crystal & case & functional & substitution energy [eV] \\
\hline
CuAl2-type AgIn$_2$ & $\mathrm{Co_{Ag}}$, 1 in every 8 substituted & r2SCAN+rVV10 & 0.6 \\